Computed values

HfFe<sub>4</sub>Cu (F-43m) by GGA-PBEsol => compression modulus 187 GPa
YZn<sub>2</sub>AlGa (P222<sub>1</sub>) by PET-OMat-S (machine-learned potential) => compression modulus 77 GPa
trigonal S₂Se₂VW (P-3m1) by rVV10 => compression modulus 52 GPa
Hg<sub>2</sub>SnSiAs<sub>4</sub> (Aem2) by PET-OMAD-S (machine-learned potential) => compression modulus 56 GPa
Al<sub>3</sub>PO<sub>7</sub> (R3m) by r2SCAN meta-GGA => compression modulus 190 GPa
Zr<sub>3</sub>RuSi<sub>3</sub> (C2/m) by PET-OMat-S (machine-learned potential) => compression modulus 152 GPa
In<sub>2</sub>LaPt (Cmcm) by GGA-PBEsol => compression modulus 90 GPa
Mg3CrO6 (R3), on the lattice of Mg3MoO6 by r2SCAN meta-GGA => compression modulus 76 GPa
Na<sub>2</sub>SnI<sub>4</sub> (Cmmm) by GGA-PBEsol => compression modulus 11 GPa
Rh<sub>7</sub>Zn (Fm-3m) by r2SCAN meta-GGA => compression modulus 259 GPa
tetragonal zinc rhodium cobalt carbide ZnRhCo₂C (P4/mmm) by SevenNet-0 (machine-learned potential) => compression modulus 203 GPa
TaSi6CGe6 (R3m) by MACE-MPA-0 (machine-learned potential) => compression modulus 83 GPa
Co<sub>2</sub>CuAl (P4/mmm) by GGA-PBEsol => compression modulus 189 GPa
CaH<sub>2</sub>F<sub>4</sub> (Fddd) by PET-MAD-S 1.6 (machine-learned potential) => compression modulus 63 GPa
pyrite-type SiO<sub>2</sub> by DFT-LDA => compression modulus 341 GPa [measured: SiO2 (amorphous, fused silica): bulk modulus = 37 GPa (approximate value)]
SrBi<sub>2</sub>S<sub>4</sub> (R-3m), in the unit cell of CaBi<sub>2</sub>S<sub>4</sub> by DFT-LDA => compression modulus 74 GPa